Calculated properties

amorphous SiO2 with 4.1 OH per nm², band of the rock of CH3 bonded to N (the 3rd highest in wavenumber of 4 such; one mode per cell) at the reacting site before the step O-H* + O-SiMe2(NMe2)* → (O)2SiMe2* + HNMe2 (earlier: SiMe2(NMe2)2 binds at O-H and loses NMe2 as HNMe2), 1.5 nm² cell / rev-vdW-DF2 (remark: not checked against measurements; one small patch, and a learned potential made the glass) / infrared intensity per cell for polarization perpendicular to the surface: 0.5 km/mol
otherwise Cl-covered Si(001)-2×1, band of the Si-Se stretch of SeH bonded to Si (mixed with the motion of the slab's own bonds; one mode per cell) at the reacting site after the step H2Se(g) → SeH* + H* (at the two atoms of one dimer (bare Si and bare Si)), 2.4 nm² cell / PBEsol (remark: not checked against measurements; the product may have lower forms) / infrared intensity per cell for polarization perpendicular to the surface: 4.7 km/mol